| crystal | symmetry | theory | result |
|---|---|---|---|
| La2Mg4NiRh | Amm2 | r²SCAN | resistivity × MFP, worst axis 31.6 ×10⁻¹⁶ Ω m² |
| V4GeAsN2 | #187 | r²SCAN | resistivity × MFP, worst axis 24.9 ×10⁻¹⁶ Ω m²; degree of transport spin polarisation -31 % |
| BaMg2Zn2Sn2 | #166 | r²SCAN | resistivity × MFP, worst axis 47.3 ×10⁻¹⁶ Ω m² |
| La4Ag3Au | #6 | r²SCAN | resistivity × MFP, worst axis 32.7 ×10⁻¹⁶ Ω m² |
| Ba2Pd3P | Pmm2 | r²SCAN | resistivity × MFP, worst axis 100 ×10⁻¹⁶ Ω m² |
| Zr12In3Al | P4/mmm | r²SCAN | resistivity × MFP, worst axis 19.0 ×10⁻¹⁶ Ω m² |
| HfTi5N5 | #12 | r²SCAN | resistivity × MFP, worst axis 19.0 ×10⁻¹⁶ Ω m² |
| Sc5Ni4Ag | #123 | r²SCAN | resistivity × MFP, worst axis 8.32 ×10⁻¹⁶ Ω m² |
| La5Cu2Bi | #140 | r²SCAN | resistivity × MFP, worst axis 28.0 ×10⁻¹⁶ Ω m²; degree of transport spin polarisation -9 % |
| Ba2PdPtIn4 | Amm2 | r²SCAN | resistivity × MFP, worst axis 23.2 ×10⁻¹⁶ Ω m² |
| Rh5Zn4Ga | #123 | r²SCAN | resistivity × MFP, worst axis 13.3 ×10⁻¹⁶ Ω m² |
| Nb3B3C | #63 | r²SCAN | resistivity × MFP, worst axis 41.0 ×10⁻¹⁶ Ω m² |
| Pr2Pt2In | #127 | r²SCAN | resistivity × MFP, worst axis 16.6 ×10⁻¹⁶ Ω m² |
| Mn2FeCuN | #123 | r²SCAN | resistivity × MFP, worst axis 19.7 ×10⁻¹⁶ Ω m²; degree of transport spin polarisation 45 % |
| TaNbV2Ni2 | #38 | r²SCAN | resistivity × MFP, worst axis 24.3 ×10⁻¹⁶ Ω m² |
| BaCoGe | #67 | r²SCAN+rVV10 | resistivity × MFP, worst axis 88.6 ×10⁻¹⁶ Ω m² |